Formula; Space group; Case; Theory; Remark; Result
amorphous indium tin zinc oxide (In:Sn:Zn = 3:1:2 in atomic ratio) with interstitial hydrogen; -; mean over sites, Fermi level at the conduction band minimum, against ½H2; HSE06 (relaxed in HSE06); "a learned potential made the glass; not checked against measurements"; "charged-state formation energy (q = +1) -1.06 eV; defect formation energy ΔE_f(q = -1) with q = -1 limited to hydride geometries 1.31 eV"
Be-substituted GaAlAs2 (P-4m2, 12.5% of the Al sublattice, dopant concentration 1.4×10²¹ cm⁻³); -; ordered alloy, periodic array of neutral dopants, at the undoped r2SCAN lattice, no spin-orbit coupling; HSE06 on r2SCAN geometries; not checked against measurements; "no. of itinerant holes per dopant atom 1; calculated host bandgap before doping 1.824 eV"
amorphous gallium zinc oxide with an atomic Ga:Zn ratio of 1:2; -; metal with a share of the trapped electrons at an O vacancy (charge 0); r2SCAN meta-GGA; "such values missed their lab check; a learned potential made the glass; some sites include a lasting rearrangement of the glass"; "⁶⁷Zn QCC magnitude (C_Q), avg. of 24 sites where the metal is Zn 24.5 MHz; min abs(C_Q) of ⁶⁷Zn over 24 sites where the atom is Zn 8.5 MHz; largest absolute ⁶⁷Zn NQCC (C_Q) of 24 sites with Zn in that position 48.5 MHz; 1σ spread in the magnitude of C_Q(⁶⁷Zn) across 24 Zn sites 11.6 MHz; site-averaged ⁶⁷Zn quadrupolar coupling magnitude abs(C_Q) over 4 sites bonded to 2 O 44.0 MHz; site-averaged ⁶⁷Zn quadrupolar coupling magnitude abs(C_Q) over 19 sites bonded to 3 O 20.3 MHz"
NbN/Al0.86B0.14N/NbN stack in short circuit ((0001)-oriented wurtzite film, N-terminated (111) electrodes); -; 8 cation planes thick, ordered alloy with zigzag chains of the rarer cation, rock-salt NbN strained to fit the film, single domain; LDA on r2SCAN+rVV10 geometries; "the same calculation in r2SCAN+rVV10 missed its lab check; an electrode reconstructed; an interface reacted; includes any change in the interface's bonding"; change in electron Schottky barrier height on polarization reversal (P away from minus toward the electrode) 0.95 eV
InN; P63mc; cleavage on the (10-10) plane, wurtzite structure; r2SCAN meta-GGA; "this method missed its lab check; leaves out plastic flow and lattice trapping"; "mode I critical stress intensity factor from the Griffith criterion, minimized over crack-front directions 0.69 MPa m^0.5; maximum Griffith mode-I fracture toughness over crack-front directions 0.70 MPa m^0.5"
α-quartz SiO2; P3221, #154; B_i center, net spin 0 μB at charge +3 and 1 μB at charge +2; HISS; "one charge is never the lowest (negative U); an unsure charge correction; the carrier changes its orbital on the way; one vibration describes it poorly; such barriers missed their lab check, and real ones can be far lower"; classical h⁺ capture barrier (CCD curve crossing, q_initial = +2) 0.04 eV
cubic MgZn7Se8; F-43m, #216; Sr_Zn center, an ordered alloy, on the 4b site with 4 Se neighbours at a mean 2.47 Å; DD-RSH-CAM; -; "nearest-neighbour Sr–Se distance, charge state +2 2.85 angstrom; Sr displacement from the ideal lattice site, charge state +2 1.69 angstrom; nearest-neighbour Sr–Se distance, charge state 0 2.84 angstrom; Sr displacement from the ideal lattice site, charge state 0 0.03 angstrom"
sapphire (Al2O3); -; Ca_Al-Hf_Al pair, charge +2, spin 1, about C1 symmetry, nucleus: O with 3 Al at 1.86 to 1.93 Å and 1 Ca at 2.14 Å, 2.14 Å from the atom with the most spin; DD-PBE0 on HSE06 geometries; -; "isotropic part of the ¹⁷O hyperfine tensor -35.7 MHz; anisotropic ¹⁷O hyperfine coupling constant b (A∥ = a + 2b) -33.3 MHz; eQV_zz/h at the ¹⁷O nucleus -6.17 MHz; net spin within the atom's Voronoi cell 0.394 electrons"
hydrogen interstitial (H_i) in amorphous In-Si oxide with In:Si = 5:1; -; mean over sites; DD-PBE0; "a learned potential made the glass; not checked against measurements; only 6 of 18 sites gave a value; in r2SCAN it would probably ionise first at some sites; a larger cell would probably lower r2SCAN's barrier at some sites"; lowest E_b, metal-bound H → OH, single hop, charge -1 0.97 eV
AlN; -; Ca_Al-H_i pair, charge -1, spin 1/2, about Cs symmetry; HSE06 hybrid DFT; this charge is never the stable one; "total spin population on the Al atoms 0.07 electrons; total spin population on the Ca atoms 0.00 electrons; total spin population on the H atoms 0.51 electrons; total spin population on the N atoms 0.43 electrons"
InP; -; Cd_In-Si_In pair, charge 0, Cs symmetry; r2SCAN meta-GGA; further local modes may be missing; "average Si–P bond length (4 bonds of the defect Si, 64-site supercell, single k-point) 2.311 angstrom; total spin magnetic moment 0 Bohr magnetons"
amorphous gallium zinc oxide with an atomic Ga:Zn ratio of 5:1; -; O atom (neighbours Ga at 1.83 Å (which has 4 O), Ga at 1.89 Å (5 O), Ga at 1.98 Å (5 O)), defect-free, quenched sample 1, rearranged to a lower form, 1 eV broadening, energy scale calibrated to ZnO's measured peak; r2SCAN with half a core hole; "such values missed their lab check; a learned potential made the glass"; "leading-edge position of the O K-edge XAS at σ_abs = 0.25 Mb 533.18 eV; centre of gravity of the oxygen K-edge X-ray absorption spectrum over 528–548 eV 539.43 eV; X-ray absorption peak energy E_p (O K edge, 1st of 2 peaks) 537.0 eV; energy of the 2nd of 2 peaks in the O K-edge XANES 540.9 eV"